Task: estimate the harmonic transition-state theory on RPBE//rev-vdW-DF2 result for *CH<sub>3</sub>CH<sub>2</sub>OH → *CH<sub>3</sub>CHOH + *H on Mo(110) predosed with fluorine to 10.7 atoms nm⁻² (slab area 1.12 × 10⁻¹⁴ cm² per cell) (remark: the layer has a lower arrangement that the search missed; the barrier may be too high, as the path starts above the reactants' lowest state; the layer rearranges into a higher form than its reference, and a lower one may exist; any barrier to entering the layer is left out).
Answer: log₁₀ of the reaction probability per gas-surface collision at 300 °C, without blocking by the layer -13.8

Task: estimate the harmonic transition-state theory on RPBE//rev-vdW-DF2 result for SiH<sub>3</sub>N(CH<sub>3</sub>)<sub>2</sub>* → SiH<sub>2</sub>N(CH<sub>3</sub>)<sub>2</sub>* + H* on O-precovered, Si-terminated tetragonal MoSi<sub>2</sub>(112) (12.1 O/nm²) (slab area 1.24 × 10⁻¹⁴ cm² per cell) (remark: the layer has a lower arrangement that the search missed; the surface itself rearranges; may include a further rebuilding of the surface; any barrier to entering the layer is left out; may be too fast, as any rise to the separated fragments isn't counted).
Answer: log₁₀ of the reaction probability per gas-surface collision at 300 °C, without blocking by the layer -13.5